We ran HSE06 on r²SCAN+rVV10 geometries on Ti-substituted Pca2₁ Hf₀.₅Zr₀.₅O₂, 6.25% of cation sites (film orientation (111), +3% biaxial strain, single quasi-random Hf₁₅Zr₁₅Ti₂O₆₄ supercell, lowest unconstrained path located for switching 32 formula units) and found that its calculated band gap (at the transition state) is 4.9 eV.